DFT results

Calculations on Pb impurity at the Σ5 (310)[001] symmetric tilt grain boundary in face-centered cubic Au (solute at the Au site with the most free volume, 1 atom per 0.54 nm²) with DFT (r2SCAN) (remark: this method missed its lab check) yield an E_seg relative to a substitutional site in bulk Au (negative if bound) of -0.93 eV.